Compound  Space group  System  Method  Remark  Result
Lu2Pt  Pnma  r2SCAN structure, axes b < a < c  DFT (PBEsol)  -  (ρ₀λ)_a, constant mean free path 40.0 ×10⁻¹⁶ Ω m²; resistivity–mean free path product for transport along b, constant-λ approximation 14.6 ×10⁻¹⁶ Ω m²; ρ₀λ product along c (constant mean free path approximation) 22.6 ×10⁻¹⁶ Ω m²; resistivity scaling figure of merit ρλ (constant-λ approximation, from orientation-averaged σ) 21.8 ×10⁻¹⁶ Ω m²
the reaction N2H4* → NH2NH* + H* on Rh(111) precovered with 3.0 CH2CHCH2 per nm²  -  1.01 nm² cell  optB88-vdW//rev-vdW-DF2  not checked against measurements  ΔrE for separately adsorbed species -0.34 eV
amorphous indium gallium zinc oxide with an atomic ratio of In:Ga:Zn = 1:1:4  -  Zn atom (bonded to 4 O; 3.12 Å from the defect) at interstitial H (charge -1; as a hydroxyl; nearest metals Zn at 2.5 Å, Zn at 2.5 Å, Zn at 2.5 Å, Zn at 2.6 Å and Zn at 3.1 Å)  r2SCAN meta-GGA  such values missed their lab check; a learned potential made the glass; metals trap two of the electrons, and in HSE06 such forms are almost never as stable as charge +1  ⁶⁷Zn C_Q 19.0 MHz; electric-field-gradient (EFG) asymmetry η 0.72
gas-phase reaction Fe(acac)2 + H2O → Fe(OH)(acac) + Hacac  -  acac: acetylacetonato  transition-state theory on PBE0-D3(BJ)//ωB97M-V  not checked against measurements; the saddle lies below the separated products; the barrier from the reactants' complex may be much higher  log10(k_obs/s⁻¹) under pseudo-first-order conditions, 100 Pa co-reactant, 200 °C -1.1; log10(k_obs/s⁻¹) under pseudo-first-order conditions, 100 Pa co-reactant, 300 °C 0.8; log10(k_obs/s⁻¹) under pseudo-first-order conditions, 100 Pa co-reactant, 400 °C 1.7